DFT results

Calculations on bcc Mo(211) slab with one Cl adsorbate atom per surface supercell (surface cell area 146 Å²) with LAK + Boltzmann transport (remark: the same calculation in r2SCAN missed its lab check) yield a diffuseness 1 - p of electron scattering (share of drift momentum lost, 0 if specular) of 0.455, an added resistivity times thickness per surface of a thick film (averaged over current directions) of 5.40 μΩ cm nm, an added resistivity times thickness per surface of a thick film (current along [1-1-1]) of 4.73 μΩ cm nm, an added resistivity times thickness per surface of a thick film (current along [01-1]) of 6.07 μΩ cm nm, a diffuse-scattering cross-section per defect of 13.3 Å² and a rise in resistivity times thickness over the clean surface's, scaled to one defect per nm² of 1.58 μΩ cm nm.